{"formula": "SiC", "sg": "No. 216", "case": "Fe_Si at the C core of the 90° Shockley partial dislocation, Burgers vector 1/6⟨112⟩, line along ⟨110⟩, glide plane (111), core structure: glide set, with the double-period reconstruction, one defect per 12.3 Å of line", "xc": "dielectric-dependent r²SCAN hybrid on r²SCAN geometries", "remark": "the same calculation in r2SCAN missed its lab check in Si", "E_b to the dislocation (E_b > 0 attractive), E_F at midgap, q_core = 0, q_bulk = -1 [eV]": 1.20}
{"formula": "Si", "sg": "No. 227", "case": "Co_Si at the 60° perfect dislocation, Burgers vector 1/2⟨110⟩, line along ⟨110⟩, glide plane (111), core structure: glide set, with a 5/7 ring and its core atoms paired along the line, one defect per 15.4 Å of line", "xc": "HSE06 on r²SCAN geometries", "remark": "the same calculation in r2SCAN missed its lab check", "E_b to the dislocation (E_b > 0 attractive), E_F at midgap, q_core = 0, q_bulk = -1 [eV]": 1.84, "binding energy to the dislocation in charge state 0 (positive = attractive) [eV]": 1.91}